DFT results

crystal; space group; case; functional; remark; result
Hf2ZrTi3Ge2Si; Amm2; -; r²SCAN; -; "power reflection coefficient at 589 nm 54.14 %; RI at 589 nm 2.759; extinction coefficient k at 589 nm 3.152; RI at 193 nm 2.200; extinction coefficient k at 193 nm 2.068"
PbSiCSn; Pmm2; -; TPSS; -; "power reflection coefficient at 589 nm 60.87 %; RI at 589 nm 3.329; extinction coefficient k at 589 nm 3.910; RI at 193 nm 1.220; extinction coefficient k at 193 nm 1.952"
Ga5FeTa; P4/mmm; -1.5% equibiaxial strain in (001); GGA-PBEsol; -; "power reflection coefficient at 589 nm 51.53 %; RI at 589 nm 3.250; extinction coefficient k at 589 nm 2.959; RI at 193 nm 1.371; extinction coefficient k at 193 nm 3.110"
SnZnSi2O6; R3; on the lattice of SnZnGe2O6; HSE06+BSE; -; "power reflection coefficient at 589 nm 11.86 %; RI at 589 nm 2.050"
Cu4CaP2; R-3m; -; GGA-PBEsol; -; "power reflection coefficient at 589 nm 46.98 %; RI at 589 nm 3.553; extinction coefficient k at 589 nm 2.465; RI at 193 nm 1.811; extinction coefficient k at 193 nm 1.814"
LiNbO3-type zinc metagermanate; R3c; -1.6% equibiaxial strain in (11-20); HSE06+BSE; -; "power reflection coefficient at 589 nm 12.01 %; RI at 589 nm 2.061"
Cu4Ti3Co; P4mm; at the lattice parameters of CoNi3Cu4; GGA-PBEsol; -; "power reflection coefficient at 589 nm 63.52 %; RI at 589 nm 3.038; RI at 193 nm 1.095"
Nb8AlCr3Mo4; Pm-3m; on the lattice of Nb8Ta3AlMo4; GGA-PBEsol; -; "power reflection coefficient at 589 nm 61.09 %; RI at 589 nm 4.217; extinction coefficient k at 589 nm 4.017; RI at 193 nm 0.836; extinction coefficient k at 193 nm 2.587"
PdAuSn; F-43m; on the lattice of AgAuSn; GGA-PBEsol; -; "power reflection coefficient at 589 nm 56.95 %; RI at 589 nm 1.423; extinction coefficient k at 589 nm 2.712; RI at 193 nm 0.953; extinction coefficient k at 193 nm 1.687"
Fe4AlSi3; P4/mmm; -; LAK; -; "power reflection coefficient at 589 nm 41.49 %; RI at 589 nm 4.000; extinction coefficient k at 589 nm 1.532; RI at 193 nm 3.143; extinction coefficient k at 193 nm 1.817"
antiperovskite Sc3InN; Pm-3m; +1% uniaxial strain along [001]; r²SCAN; -; "power reflection coefficient at 589 nm 45.01 %; RI at 589 nm 3.402; extinction coefficient k at 589 nm 2.317; RI at 193 nm 1.160; extinction coefficient k at 193 nm 2.051"
YO2; I41/amd; -; MS-PBEl; -; "power reflection coefficient at 589 nm 50.91 %; RI at 589 nm 0.459; extinction coefficient k at 589 nm 1.269; RI at 193 nm 1.994; extinction coefficient k at 193 nm 0.034"
NbPbO3; Pm-3m; at the lattice parameters of PbTiO3; r2SCAN+rVV10; -; "power reflection coefficient at 589 nm 67.19 %; RI at 589 nm 0.350; extinction coefficient k at 589 nm 1.563; RI at 193 nm 2.509; extinction coefficient k at 193 nm 1.739"
nickel monogermanide (NiGe); P63/mmc; -; AM05; -; "power reflection coefficient at 589 nm 57.70 %; RI at 589 nm 2.623; extinction coefficient k at 589 nm 3.417; RI at 193 nm 1.267; extinction coefficient k at 193 nm 2.354"
Pb3InPt4La2; P-4m2; -; MS2; doubtful; "power reflection coefficient at 589 nm 54.32 %; extinction coefficient k at 589 nm 3.014"
ordered YGa2Sc0.5Al0.5N4; Amm2; -; HSE06+BSE; -; "power reflection coefficient at 589 nm 19.59 %; RI at 589 nm 2.588"